Simulation summary

Crystal  Symmetry  Case  measured  Theory  Remark  Result
Cd₃Ni₃B₄O₁₂  R3, rhombohedral  -  -  PBE+U  -  volume per atom 12.0 Å3/atom
Cd₄SSe₂Te  Pm, monoclinic  -  -  Stillinger-Weber (force field)  -  modulus of rigidity (Hill average) 29.16 GPa; VRH-averaged elastic modulus E 73.67 GPa; Poisson's ratio (Voigt–Reuss–Hill average) 0.263; polycrystalline longitudinal elastic wave velocity v_l 4.022 km/s; v_t (polycrystal) 2.280 km/s; Debye temperature from elastic wave velocities 247.4 K
zinc-blende HgTe  -  -  a = 6.43 Å (300 K), density 8.17 g/cm³  r2SCAN  -  lattice parameter a 6.574 Å; crystallographic density D_x 7.671 g/cm³; ⟨d_NN⟩ 2.847 Å
InGaNSb  Pmm2  -  -  SevenNet-0 (machine-learned potential)  doubtful: it relaxed to a cell whose proportions differ from the given one's by over 8%  E_form 0.09 eV/atom
Hf₃SnO₈  Amm2, orthorhombic  -  -  GLLB-SC  -  hole effective mass (harmonic mean over directions) 1.789 m0
Ni  Fm-3m  spins ferromagnetic  Ni (Fm-3m): saturation moment per atom 0.6 μB (bulk)  PBEsol  -  total magnetic moment per atom 0.63 μB per atom
B₃N₂Sb  P31m, trigonal  -  -  mBJ  -  electron effective mass 0.38 m0
Cs₂Tl₂Br₃Cl₃  Fmm2, orthorhombic  -  -  r²SCAN+D4  -  calculated energy band gap 0.86 eV
ScLiC₂  P4/nmm, tetragonal  -  -  PET-OMat-S (machine-learned potential)  -  E_form -0.34 eV/atom
Sr2HfZrO6  P4/m  -  -  PBEsol  -  lowest Γ-point phonon frequency excluding acoustic modes (imaginary reported as negative) 35.73 cm-1; mean electronic dielectric constant ε_∞ 4.563; direction-averaged n(0) 2.136; birefringence (n_e − n_o) 0.018
27R-SiC  R3m, rhombohedral  -  SiC (α, hexagonal, P63mc): hole mass 1 m_e  r2SCAN  -  hole effective mass (harmonic mean over directions) 0.600 m0
Ga₂InAlSb₄  P3m1, trigonal  -  -  PBEsol  -  crystallographic density D_x 5.269 g/cm³; ⟨d_NN⟩ 2.678 Å; lattice parameter a 4.394 Å; c-axis lattice parameter 14.48 Å; average distance from the Sb site to its 4 nearest neighbors 2.700 Å